First-principles data

AuAg [R-3m] by RPA@r2SCAN (remark: doubtful: it includes the strain energy of another functional's geometry) => total energy with respect to the P21/m structure 12.95 meV/atom
Ag2HgSiSe4 [Pmn21] by DFT (PBEsol) => formation energy per atom -0.2 eV/atom